Calculated properties

[DFT (r2SCAN)] Bi₄SeTe₅ in C2/m, (010) face, thickness t = 4.3 Å: E_vac − E_CBM = 4.60 eV
[r2SCAN+SOC] Ga₄CuIr₃Sr₂ in P-4m2: near-Fermi-level density of states (DOS, window half-width ≈ 0.4 eV) = 0.444 states/eV per atom
[rVV10] ε-indium(II) selenide in P-6m2, niobium at the selenium position (site 2 of 2), 1/16 substitution (remark: doubtful: the moment doesn't fit the electron count, so bands are partly filled on this k-mesh): net spin magnetic moment per cell = 0.778 μB, highest spin moment of any atom = 0.247 μB
[DFT (r2SCAN)] AuBa₂S₂Cl in C2/m (remark: doubtful: the cells may differ in a second way, such as a distortion that only some of them made, so their differences needn't come from the stated change): V/N = 33.4 Å³/atom
[hybrid DFT (HSE06)] Au₂KRb₃Sb₂ in Pm, neutral vacancy on the rubidium sublattice (site 3 of 3), calculated in a cell of 32 atoms: net spin magnetic moment per cell = 1 μB, highest spin moment of any atom = 0.094 μB
[DFT (PBEsol)] PtNi₅Fe in Imm2: ΔEf = -0.04 eV atom⁻¹
[DFT (PBEsol)] c-Zr3N4 in I-43d, Sn substituting for Zr, 1 in 12: ΔE_sub = 5.64 eV
[PET-OMAD-S (machine-learned potential)] InV₄C₂Sb in P-6m2, (11-20) face, thickness t = 6.1 Å: γ_surf = 2.11 J/m2
[DFT (PBEsol)] Ni4Au2Sn7 in C2/m: ΔEf = -0.25 eV atom⁻¹
[hybrid DFT (HSE06)] Sn₃Ge₂Si in I-4m2, (100) face, H-passivated thin film, t = 6.5 Å: calculated energy gap = 1.74 eV
[hybrid DFT (HSE06)] Li2BaCaP2 in P-3m1, (11-20) surface, 6.6 Å film: E_vac − E_CBM = 2.24 eV
[hybrid DFT (HSE06)] Au₇Ni in Fm-3m, platinum at the gold position (next to 10 Au and 2 Ni), 1/28 substitution: ΔE_sub = -0.03 eV
[DFT (r2SCAN)] ZnIr₂Mg₃Si₂ in P3m1, cadmium at the magnesium position (next to 4 Ir, 4 Mg and 3 Si), 1/12 substitution: unit-cell parameter a = 4.135 Å, cell length c = 8.692 Å, average bond length at the dopant site (11 nearest neighbors) = 2.862 Å, relative change in volume per atom = 0.377 %
[HISS] V₂TaTiGe₂ in P4mm, lead at the tantalum position, 1/4 substitution: near-Fermi-level density of states (DOS, window half-width ≈ 0.4 eV) = 0.339 states/eV per atom
[HSE12s] beta-Hg in I4/mmm, neutral Hg interstitial, 32-atom cell, from the pure elements (remark: doubtful: it includes the strain energy of another functional's geometry): E_f = 0.99 eV
[DFT (r2SCAN)] Pd2Al in Pnma, (001) surface, 15.6 Å film: γ_surf = 1.78 J/m2